Computed values

According to DD-r2SCANH, (NO2)8(PClF5)(PF6)7 [Amm2] has a computed band gap of 7.33 eV.
According to HSE06 hybrid DFT, Cu4CdZnGe2O8 [P2] has a computed band gap of 1.88 eV.